Ge (110) on a Si (110) substrate, fit 3 was studied in r2SCAN+rVV10, where its work of separation equals 3.22 J/m², its shortest distance across equals 2.39 Å and its interface dipole equals 0.0893 eV.
ZrTe2 (0001) on a HfTe2 (0001) substrate was studied in r2SCAN+rVV10, where its work of separation equals 0.347 J/m², its shortest distance across equals 3.98 Å and its contact potential equals 0.153 eV.
Within r2SCAN meta-GGA, Ca3MgHf2Zr2O12 (101) in #86 is found to have a surface energy of 1.49 J/m2.
Within r2SCAN+rVV10, LiPd (10-11) on a BeS (110) substrate is found to have a shortest distance across of 2.27 Å and an interface dipole of -0.841 eV.